Au2In6Sn (space group P-3m1), P3m1 order with 17% unlike pairs / PBEsol (remark: doubtful) / density of states within about 0.4 eV of the Fermi energy 0.330 states/eV per atom
Hf3Nb3C5 (space group Cm), -2% biaxial strain in the (100) plane / PBE / density of states within about 0.4 eV of the Fermi energy 0.283 states/eV per atom / elastic strain energy 14.98 meV per atom / mean biaxial stress (tension positive) -9.614 GPa
Nb5TaN6 (space group #174) / LDA / density of states within about 0.4 eV of the Fermi energy 0.145 states/eV per atom
Al3Ti4C6 (space group #194) / PBEsol / density of states within about 0.4 eV of the Fermi energy 0.119 states/eV per atom
GaInNAs (space group #8) / PBEsol / density of states within about 0.4 eV of the Fermi energy 0.143 states/eV per atom
Ni6PtCoSi4 (space group #6), +0.8% [010] uniaxial strain / vdW-DF-C09 / density of states within about 0.4 eV of the Fermi energy 0.448 states/eV per atom
MnFeAu2 (space group Pmmm) / PBE / density of states within about 0.4 eV of the Fermi energy 0.858 states/eV per atom / maximum local spin moment 3.629 μ_B
MoZr3Se4Te4 (space group #156) / rev-vdW-DF2 / density of states within about 0.4 eV of the Fermi energy 0.500 states/eV per atom
NbTaN2 (space group #156), P = 5 GPa / PBEsol / density of states within about 0.4 eV of the Fermi energy 0.300 states/eV per atom
SnGeBi4Te8 (space group #12), under biaxial strain of -1.5% in the (001) plane / PBEsol / density of states within about 0.4 eV of the Fermi energy 0.449 states/eV per atom
AlHf6SiC4 (space group #187) / PBE / density of states within about 0.4 eV of the Fermi energy 0.258 states/eV per atom
Sc2YN3 (space group P-3m1) / PBEsol / density of states within about 0.4 eV of the Fermi energy 0.040 states/eV per atom